[DFT (r2SCAN)] Rb2K2ZrPo4 in Pnma: volume = 48.5 A^3/atom